Computed values

compound; symmetry; case; functional; remark; result
manganese rhodium chloride (MnRhCl6); C2, monoclinic; freestanding sheet, 1-layer-thick film; DFT-LDA; -; electron affinity (EA) 6.2 eV
In2BSb3; I-4m2, tetragonal; S atom occupying a Sb lattice site (S_Sb) (next to 2 B), site fraction 1/15; HSE; doubtful: a missing or small moment may come from starting with too little spin, or none; average DOS within approximately ±0.4 eV of the Fermi level 0.122 states/eV per atom
intermetallic HfRhPtAl; I-4m2, tetragonal; -; OFR2; -; average DOS within approximately ±0.4 eV of the Fermi level 0.312 states/eV per atom
intermetallic Zr6RuBi2; P31m, trigonal; Ta atom occupying a Zr lattice site (Ta_Zr) (13-fold site), site fraction 1/18; PET-OMAD-S (machine-learned potential); -; substitution energy 1.4 eV
zirconium vanadium selenide (ZrVSe4); P2_1, monoclinic; neutral vanadium vacancy defect (Va_V), 24-atom cell, chemical potentials of the pure elements; GGA-PBEsol; -; formation energy E_f 2.2 eV
intermetallic TaW5Mo2; I4/mmm, tetragonal; neutral Mo vacancy defect (Vac_Mo), 32-atom cell, chemical potentials of the pure elements; PET-OMat-S (machine-learned potential); -; formation energy E_f 3.9 eV
titanium tin sulfide (Ti2SnS6); P-31m, trigonal; In atom occupying a Ti lattice site (In_Ti), site fraction 1/6; r2SCAN+D3(BJ); -; "unit cell dimension a 6.169 Å; c-axis length 5.664 Å; average of the 6 shortest interatomic distances from the doping site 2.590 Å; relative change in volume per atom 0.936 %"
rock salt GaTe; Fm-3m, cubic; Pt atom occupying a Ga lattice site (Pt_Ga), site fraction 1/27; r2SCAN+SOC; doubtful: it includes the strain energy of another functional's geometry; substitution energy -0.7 eV
cesium rubidium palladium sulfide (CsRbPdS2); Imm2, orthorhombic; -; GGA-PBEsol; -; cell volume per atom 27 Å³ per atom
hafnium tantalum niobium carbide (HfTa4Nb2C7); P-1, triclinic; neutral antisite Hf on the Nb sublattice (Hf_Nb), 28-atom cell, chemical potentials of the pure elements; GGA-PBEsol; -; formation energy E_f -0.8 eV
O3-NaCoO2(11-20); R-3m, rhombohedral; slab thickness = 5.8 Å; HSE; -; maximum local spin moment 2.942 μ_B
copper platinum cobalt oxide (Cu3PtCo4O8); R-3m, rhombohedral; -; OFR2; doubtful: it includes the strain energy of another functional's geometry; ΔE_mix vs. R-3m PtCoO2 and R-3m CuCoO2 27.78 meV/atom
intermetallic Zn2Ga2Al3; C2/m, monoclinic; -; GGA-PBEsol; -; bulk modulus B_0 73 GPa
ordered AgAlS1.5Te0.5; C2, monoclinic; Se atom occupying a S lattice site (Se_S) (site 2 of 2), 16.7% Se-doped; HSE; -; "unit cell dimension a 12.16 Å; lattice parameter b 5.876 Å; c-axis length 6.043 Å; average of the 4 shortest interatomic distances from the doping site 2.553 Å; relative change in volume per atom 1.827 %"
rhodium palladium germanide (RhPd3Ge4); Pm, monoclinic; -; r²SCAN; -; "unit cell dimension a 5.731 Å; lattice parameter b 3.511 Å; c-axis length 6.293 Å"
Au3Ag2Zn2; C2/m; -; HSE; doubtful: it includes the strain energy of another functional's geometry; E_form -0.1 eV per atom